crystal	space group	method	result
In4P3Sb	P-43m	PET-OMat-S+D3(BJ) (machine-learned potential)	lowest optical phonon at the zone centre (negative if imaginary) 52.29 cm⁻¹; mean lattice thermal conductivity at 300 K 15.45 W/(m K); mean lattice thermal conductivity at 300 K with a single isotope of each element 15.51 W/(m K)
Heusler HfNi₂Ga	-	LDA+SOC	density of states within about 0.2 eV of the Fermi level 0.694 states/eV per atom; mean Fermi velocity 3.491 10⁵ m/s
Al₅N₃PAs	No. 44	vdW-DF-cx	density of states within about 0.2 eV of the Fermi level 0.043 states/eV per atom
Mn₅Fe	No. 189	HSE06 hybrid DFT	density of states within about 0.2 eV of the Fermi level 0.770 states/eV per atom